Calculated properties

Calculations on the reaction Si-O + HBr → Si-Br + H-O of one molecule with one Si-O bond in amorphous SiO2 (at one 1.62 Å bond picked as typical, with the attacked Si bonded to 4 O, and the leaving O to 2 Si at an angle of 128° to the bond) with rev-vdW-DF2 on r2SCAN+rVV10 geometries (remark: barely checked against measurements; a learned potential made the glass; probably about 0.2 eV too low, to judge by coupled cluster on molecules) yield a reaction barrier measured from the free molecule and the empty glass of 1.58 eV and an ETS − E(lowest state of the molecule beside the bond) of 0.85 eV.
With HSE06-D3(BJ)//r2SCAN+rVV10, we obtain for the reaction [C7H5O2]* + HfCl4 → Cl* + [C7H5O2]HfCl3 at a full inhibitor layer of benzoic acid (bound by PhCOOH + NH2* → C7H5O2* + NH3; 4.3 per nm²) on amorphous Si3N4 surface with 4.3 NH2 nm⁻² and 4.3 NH nm⁻² (slab cell with a surface area of 1.16 nm²) (remark: not checked against measurements; a higher saddle may lie on the way; its edge-sharing tetrahedra may be unusually reactive; one patch of a glass that a learned potential made; the slab has a lower form) a TS energy relative to separated reactants of 2.25 eV and an activation barrier from the adsorbed state of 2.76 eV.
With r2SCAN+rVV10, we obtain for the reaction [C4H10O3P]H* + Hf(NMe2)4 → [C4H10O3P]Hf(NMe2)3* + HNMe2 (Hf(NMe2)4 = tetrakis(dimethylamido)hafnium) at a full inhibitor layer of butylphosphonic acid (bound by BuPO3H2 → PC4H10O3* + ½ H2; 5.4 per nm²) on bare (110) face of tungsten (slab cell with a surface area of 1.48 nm²) (remark: not checked against measurements; from a constrained structure, not a true saddle) a TS energy relative to separated reactants of 4.28 eV and an activation barrier from the adsorbed state of 4.97 eV.
Calculations on the reaction Mo(CO)6 → Mo(CO)5* + CO at a full inhibitor layer of benzenethiol (bound by PhSH + OH* → C6H5S* + H2O; 2.7 per nm²) on amorphous Al2O3 film surface with an areal OH density of 7.2/nm² (slab cell with a surface area of 1.11 nm²) with rev-vdW-DF2//r2SCAN+rVV10 (remark: not checked against measurements; an unconfirmed saddle; one patch of a glass that a learned potential made; the slab has a lower form) yield a TS energy relative to separated reactants of 1.94 eV and an activation barrier from the adsorbed state of 2.69 eV.
With optB88-vdW//r2SCAN+rVV10, we obtain for the reaction [C5H6O2]H* + HfCp(OMe)3 → [C5H6O2]Hf(C5H5)(OMe)2* + MeOH (HfCp(OMe)3 = (cyclopentadienyl)trimethoxohafnium) at a full inhibitor layer of acetylacetone (enol) (bound by Hacac → C5H7O2* + ½ H2; 2.5 per nm²) on bare Ru(0001) (1.57 nm² cell) (remark: not checked against measurements) a TS energy relative to separated reactants of -0.09 eV, an activation barrier from the adsorbed state of 0.95 eV, a reaction energy to the adsorbed products, relative to the separated reactants of -0.85 eV and a reaction energy from the separated reactants to the separated products of -0.31 eV.
With r2SCAN+rVV10, we obtain for the reaction O-H* + HfCl4 → O-HfCl3* + HCl at a full inhibitor layer of bis(dimethylamino)dimethylsilane (bound by SiMe2(NMe2)2 + H* → SiC4H12N* + C2H7N; 1.7 per nm²), less one molecule per cell, on amorphous HfO2 with 6.7 OH per nm² (1.19 nm² cell) (remark: not checked against measurements; from a constrained structure, not a true saddle; one patch of a glass that a learned potential made; the true top may be higher) a TS energy relative to separated reactants of -1.32 eV, an activation barrier from the adsorbed state of 0.83 eV and an increase in TS energy caused by the inhibitor, relative to the uninhibited surface, each at its best site of 0.32 eV.